Simulation summary

Within GGA-PBE, SnSiC2 (space group P3m1) is found to have an a-axis lattice constant of 3.348 Å, a c of 11.02 Å, a theoretical density of 5.302 g/cm³ and an average nearest-neighbor distance of 1.985 Å.